First-principles data

Within HSE (33% exact exchange) defect energies in mass action, SnSe with 30% SnS, doped with 10^18.57 cm⁻³ Na, grown at 300 °C with anion share 1 (remark: in holes, at the solubility limit) is found to have a log10 of the doping limit per cm³ of 18.84.
Within r²SCAN, the (101) face of orthorhombic DyCoSi in Pnma is found to have a surface energy of 1.22 J/m2.
tetragonal Pt6Bi2P in I4/mmm was studied in r²SCAN, where its magnetic moment equals 0.00 μB/atom.
Within HSE, La3AsS3 in R3c is found to have a theoretical band gap of 1.45 eV.
HO–Si–Si–H dimers at +1% strain was studied in VASP (PBE, half hole), where its Si 2p shift of the left atom equals 0.92 eV.
Within VASP (PBEsol, Makov-Payne), vacant four-coordinate lattice site next to Sc in Y2O3 at a chemical potential offset Δμ(O) = −4 eV is found to have a relaxation energy of the first electron of 0.888 eV, an optical depth of the first electron of 2.68 eV and a binding energy of 0.484 eV.
triclinic Ni3Ag2Ge in P-1 (spin-restricted) was studied in r2SCAN+rVV10, where its density equals 9.74 g/cm³, its cohesive energy equals 4.24 eV/atom and its states at Fermi level equals 0.457 per eV per atom.
Within r2SCAN+rVV10, ZnNiF6 in R-3 is found to have a magnetic moment of 0.00 μB/atom.
Within r2SCAN+rVV10, the (010) face of monoclinic RaBeSe2 in P21/c is found to have a surface energy of 0.40 J/m2.
Within r²SCAN, cubic PtZnSn in F-43m is found to have a volume of 19.5 Å³/atom.
Within our DFT code (PBEsol), Si: silicon with 1 Cu and 2 H added, and 1 Si removed, in charge state −1, structure a568a3 is found to have an energy from the start of 0.73 eV.
Within rev-vdW-DF2, trigonal CaTiBr6 in P312 is found to have a density of 3.79 g/cm³ and an energy above competing phases of 29 meV/atom.